Calculated properties

- Mg2SnGeO6 [R3]: B1WC (remark: doubtful: it includes the strain energy of another functional's geometry) MgGeO3–MgSnO3 mixing energy (R-3 endmembers as reference) 11.75 meV atom⁻¹